Simulation summary

At the DFT-r2SCAN level, an O vacancy with added NH near the interface of amorphous HfO2 on amorphous In2O3 (1.0 Å into the amorphous HfO2 from interface 1) (remark: one site in one model; a lower structure may be missing; the passivant doesn't stay bonded at the defect; the defect moves or rebonds away from this site; a nearby site is lower; a lower state of another sort isn't counted; includes a wider rearrangement of the stack; its depth differs with its charge; not checked against measurements) shows a binding energy (positive if bound) relative to a free NH radical (Fermi level at the VBM of amorphous In2O3) of 5.69 eV and a binding energy (positive if bound) relative to a free NH radical (Fermi level at mid-gap of amorphous In2O3) of 3.80 eV.